Simulation summary

YInAs (space group P4/nmm), (001) surface, sites: 1 by RPA, on RPBE's structures → adsorption energy of CO in the RPA -0.36 eV
Pt2SnGe2 (space group P63/mmc), (0001) surface, sites: 2 by RPA, on RPBE's structures → adsorption energy of CO in the RPA 0.15 eV